Calculated properties

optB86b-vdW on r2SCAN geometries gives Nb diffusing by the vacancy mechanism in RhAl [#221] (Al sublattice, paired with V_Al, rich limits at the elemental references or the onset of spontaneous vacancy formation, other compounds not considered) (remark: the same calculation in r2SCAN missed its lab check; diffusion in real samples may be far faster) a Rh-rich activation energy for diffusion via equilibrium vacancies of 2.72 eV and an Al-rich activation energy for diffusion via equilibrium vacancies of 4.45 eV. r2SCAN predicts that an O atom (bonded to 2 In and 1 Ga; 3.46 Å from the defect) at interstitial H (charge +1; as a hydroxyl; nearest metals Ga at 2.3 Å, Ga at 2.7 Å, In at 2.7 Å, Ga at 2.8 Å and Ga at 2.9 Å) in non-crystalline In-Ga oxide of metal composition In:Ga = 1:2 (remark: not checked against measurements; a learned potential made the glass; includes a lasting rearrangement of the glass; without the cell's charged background, about 0.2 eV higher per unit of positive charge; with the core hole its sign may differ) has an initial-state O 1s core-level binding energy shift relative to the O average in the defect-free film of 0.19 eV and an initial-state chemical shift of the O 1s XPS binding energy from the same atom's defect-free value of -0.09 eV. harmonic transition-state theory on optB88-vdW//rev-vdW-DF2 predicts that the dissociation of adsorbed Si2H6 into adsorbed SiH3SiH2 and H on the F-covered, Si-terminated NbSi2(10-12) surface (16.3 F nm⁻²) (surface cell area 1.53 nm²) (remark: the same calculation in rev-vdW-DF2 missed its lab check on clean surfaces' barriers; the surface itself rearranges; it may split as it lands; the layer has a lower arrangement that the search missed; the layer rearranges into a higher form than its reference, and a lower one may exist; may include a further rebuilding of the surface) has a log10 k_fwd (s⁻¹) at 200 °C of -6.1, a log10 k_fwd (s⁻¹) at 300 °C of -3.0 and a log10 k_fwd (s⁻¹) at 400 °C of -0.8. HSE06 predicts that the (Hf(Ge) + P(Ge)) complex in alpha-quartz GeO2 (charge 0, spin 1/2, about C1 symmetry, nucleus: Ge with 3 O at 1.77 to 1.79 Å, with the most spin) (remark: this charge is never the stable one) has a germanium-73 quadrupole coupling constant (QCC) of 6.85 MHz, an asymmetry of the EFG tensor of 0.86, a local spin population from Voronoi analysis of 0.525 electrons, a N_s↑ − N_s↓ in the atom's PAW sphere of 0.233 electrons, a p-orbital spin population in the atom's PAW sphere of 0.168 electrons and an integrated d spin density inside the atomic PAW sphere of 0.003 electrons. G0W0@ωB97X-D3(BJ)//ωB97X-D3(BJ) gives gaseous Y(OH)2 (name: dihydroxoyttrium) (remark: not checked against measurements) a negative of the energy of occupied level 1 relative to vacuum, counted from the highest, degenerate levels grouped of 5.8 eV, a negative of the energy of occupied level 2 relative to vacuum, counted from the highest, degenerate levels grouped of 11.3 eV, a negative of the energy of occupied level 3 relative to vacuum, counted from the highest, degenerate levels grouped of 11.5 eV, a negative of the energy of occupied level 4 relative to vacuum, counted from the highest, degenerate levels grouped of 15.4 eV, a negative of the energy of occupied level 5 relative to vacuum, counted from the highest, degenerate levels grouped of 16.1 eV and a negative of the energy of occupied level 6 relative to vacuum, counted from the highest, degenerate levels grouped of 28.6 eV. HSE06-D3(BJ)//r2SCAN+rVV10 gives the reaction Mg (adatom) + Ga (top layer) → Mg (top layer) + Ga (adatom) (an adatom's exchange into the top layer) on clean GaP (110) facet (1.25 nm² surface cell) (remark: not checked against measurements) a backward reaction barrier of 1.26 eV. HSE06 predicts that an O atom (bonded to 4 Hf at 2.03 to 2.69 Å; 4.5 Å from the defect's centre; 5.3 Å into the amorphous HfO2 from the interface) at interstitial H (charge -1; 2.9 Å into the amorphous HfO2 from the interface) in a stack of HfO2 on SiO2 (both amorphous) (remark: one small model of the interface; includes a wider rearrangement of the stack) has a ground-state IAO charge of O of -0.81 e. HSE06 predicts that P incorporated in place of trivalent Si (bonded to three Si) near the interface of the Al2O3/Si(001) stack (depth 0.6 Å in the Si, lower (001) face against Al2O3, interface 2) (remark: one site in one model; not checked against measurements) has a passivation reaction energy (negative if exothermic) exchanging atoms with black P and Si (Fermi level at mid-gap of Si) of -1.49 eV.